Simulation summary

We ran r²SCAN+rVV10 on the ligand transfer F* + SiHCl(CH3)2 → Cl* + SiHF(CH3)2, which hands Cl to a top La atom (originally bonded to 9 F) on LaF3(0001) (1.33 nm² cell) and found that its new Cl–La bond length in the product is 2.96 Å.

When a single gas-phase pair of neutral Cr and Tl atoms (CM-frame energies, classical scattering off the repulsive wall of the lowest electronic state found) is calculated with scalar-relativistic Hartree-Fock (remark: not checked against measurements), the diffusion cross section at 100 eV is 4.92 Å², the diffusion cross section at 300 eV is 2.99 Å², the diffusion cross section at 1000 eV is 1.63 Å² and the diffusion cross section at 3000 eV is 0.888 Å².

When CH3CCHC(CH2)O* → CH3CCHCCH2* + O* on the Al-terminated θ-CuAl2(001) surface is calculated with r²SCAN+rVV10//rev-vdW-DF2 (remark: the same calculation in rev-vdW-DF2 missed its lab check), the transition-state energy relative to the adsorbed reactant is 1.04 eV.

We ran ωB97M-V/C-PCM//B3LYP-D4 with no outer waters on the aqueous-phase complexation of [CuF3(H2O)]⁻ with F⁻ yielding [CuF4]²⁻ and H2O (remark: the same calculation in ωB97M-V/SMD missed its lab check) and found that its lg K for complex formation at 25 °C is 6.2.

We ran ωB97M-V/C-PCM//B3LYP-D4 with no outer waters and a literature proton hydration energy on the acid dissociation [HfF2(OH)2(H2O)2] ⇌ [HfF2(OH)3(H2O)]⁻ + H⁺ in water (remark: the same calculation in ωB97M-V/SMD missed its lab check) and found that its negative base-10 logarithm of the acid dissociation constant at 25 °C is 5.8.

We ran PBEsol + dilute-defect thermodynamics on Lu_Al–Al_i complex in Al2Lu (space group Fd-3m, #227) (most stable of the geometries considered) (remark: not checked against measurements) and found that its effective defect formation energy E_f,eff from the local Arrhenius slope of concentration at 300 °C, stoichiometric compound is 4.59 eV, its Arrhenius formation energy at 300 °C in Al-rich material (0.2 at.% excess Al) is 5.59 eV and its Arrhenius formation energy at 300 °C in Lu-rich material (0.2 at.% excess Lu) is 3.59 eV.

We ran HSE06 on r²SCAN+rVV10 geometries on a free-standing (100) film of 6 cation layers cut from antipolar orthorhombic (Pbca) HfO2 (indexed on a 10.0 × 5.2 × 5.0 Å cell, with 2 × (O replaced by NH) on each face per 26 Å² cell) (remark: not checked against measurements; sensitive to the arrangement of H; the k-mesh can miss a band edge) and found that its mean electron affinity χ of the two faces, referenced to the bulk conduction band minimum is 0.94 eV.

We ran transition-state theory on rev-vdW-DF2//r²SCAN+rVV10 on the reaction Ru(tmm)(CO)3 → Ru(tmm)(CO)2* + CO* (Ru(tmm)(CO)3 = tricarbonyl(trimethylenemethane)ruthenium) at a full inhibitor layer of butanethiol (bound by BuSH → C4H9S* + H*; 5.1 per nm²), less one molecule per cell, on bare C54-TiSi2(001) (1.57 nm² cell, gas at 10 Pa) (remark: not checked against measurements; from a constrained structure, not a true saddle; the product can fall back, so it assumes a further step that takes 1 s; the slab has a lower form; with estimated vibrations) and found that its log10 of the net rate per site in s⁻¹ at 150 °C, ignoring competing reactions is -21.3, its log10 of the net rate per site in s⁻¹ at 250 °C, ignoring competing reactions is -20.2 and its log10 of the net rate per site in s⁻¹ at 350 °C, ignoring competing reactions is -19.4.

We ran rev-vdW-DF2 on the reaction CH2CHCH2* → CH2CHCH* + H* on Ni-terminated δ-Ni2Si(100) (axes b < a < c) (remark: not checked against measurements) and found that its ΔE of reaction with adsorbates at infinite separation is 0.63 eV.

We ran ωB97M-V//ωB97X-D3(BJ) on the gas-phase dissociative ionization e⁻ + InMe2(NEtMe) → InMe(NEtMe)⁺ + CH3 + 2 e⁻ (remark: not checked against measurements) and found that its thermochemical onset at 0 K is 8.64 eV.

When gaseous RhH2Cl (name: chlorodihydridorhodium) is calculated with ωB97M-V without VV10//ωB97X-D3(BJ) (remark: not checked against measurements; a species has a lower, rearranged form), the static electronic polarizability (α_xx + α_yy + α_zz)/3 is 7.58 Å3.

When interstitial C in wurtzite CdSe (space group P63mc) is calculated with r²SCAN+rVV10 with HSE06 band edges (remark: a lower state may be missing; spin-orbit coupling matters here, and is left out; a charge may not be stable), the ε(2+/3+) − E_v is 0.14 eV, the E_c − ε(2+/3+) is 1.44 eV, the ε(+/2+) − E_v is 0.32 eV and the E_c − ε(+/2+) is 1.26 eV.

When the •Ga≡N3 defect near the Si3N4/GaN(1-100) interface (0.7 Å into the GaN from interface 1, total charge 0, reaction: Ga• + H2 → Ga-H + H) is calculated with r²SCAN+rVV10 (remark: one path at one site in one model; a doubtful saddle; no saddle lies above both ends; not checked against measurements), the forward energy barrier is 1.08 eV.

When H_i in a-InGaZnO4 (q = -1, H–Zn = 1.63 Å, H–Ga = 1.90 Å, nearest O at 2.46 Å from H) is calculated with r²SCAN (remark: a learned potential made the glass; this method's wavenumbers just missed their lab check), the ω_max of H (harmonic) is 1528 cm^-1 and the Bader charge of the hydrogen atom is -0.45 e.

When Al adatom on a free-standing 1H-WSe2 monolayer with a V_Se2 column vacancy (top and bottom Se of the same column missing) (at the top of the penetration barrier) is calculated with r²SCAN+rVV10, the vertical distance from the sheet midplane is 1.13 Å, the Q_B(Al) is 1.46 e, the μ_Al (Hirshfeld) is 0.09 μB, the net magnetic moment (spin) is 1 μB, the nearest-neighbor Al–W distance is 2.44 Å and the deformation energy of the sheet is 4.02 eV.

When hcp Ru(0001) under a monolayer of hexagonal BN (surface cell area 101 Å²) is calculated with r²SCAN (remark: not checked against measurements), the fraction of reflected electrons with conserved in-plane wavevector is 1 and the R_inter (fraction of electrons reflected into another band) is 0.13.